Task: estimate the r²SCAN result for CrAgF₅ (C2/c, monoclinic).
Answer: volume per atom 13 Å3/atom